Simulation summary

At the rev-vdW-DF2 level, an ordered monolayer of the thiol C6H5F9S (R-SH → RS* + ½ H2, R = 1H,1H,2H,2H-perfluorohexyl) on clean Cu(111) single-crystal surface (Γ = 3.04 molecules nm⁻², 1/cell) (remark: this kind of calculation missed its lab check; without the metal adatoms that real thiolates bind) shows a monolayer thickness (from the uncoated surface's top atom to the molecules', not counting H) of 8.2 Å.

According to rev-vdW-DF2, an ordered monolayer of the carboxylic acid C12H24O2 (R-COOH → RCOO* + ½ H2, R = undecyl) on clean Mo(110) single-crystal surface (Γ = 4.77 molecules nm⁻², 1/cell) (remark: this kind of calculation missed its lab check; a carboxylate has bent over, and binds through its carbon too) has a monolayer thickness (from the uncoated surface's top atom to the molecules', not counting H) of 13.8 Å.

According to rev-vdW-DF2, an ordered monolayer of the carboxylic acid C13H23F3O2 (R-COOH → RCOO* + H*, R = 12,12,12-trifluorododecyl, H* on a surface anion) on pristine m-HfO<sub>2</sub>(-111) (Γ = 4.58 molecules nm⁻², 2/cell) (remark: this kind of calculation missed its lab check) has a monolayer thickness (from the uncoated surface's top atom to the molecules', not counting H) of 14.7 Å.